Formula, Case, Method, Remark, Initial-state Si 2p binding-energy shift caused by the defect (one atom 3.9 Å from the defect's centre) [eV], Initial-state O 1s binding-energy shift caused by the defect (one atom 4.0 Å from the defect's centre) [eV], Initial-state Si 2p binding-energy shift caused by the defect (one atom 4.0 Å from the defect's centre) [eV]
SiO2/Si(111), "O dangling bond (backed by one Si) (charge 0; spin moment 1 μB; 4.2 Å into the amorphous SiO2 from the interface; nearest its centre are O at 0.0 Å, Si at 1.6 Å and Si at 1.6 Å) in a stack", PBEsol on HSE06 geometries, atoms' shifts narrowly missed their lab check; one small model of the interface; atoms move off their sites; the defect has rebonded away from its first site, 0.05, 0.01, 0.18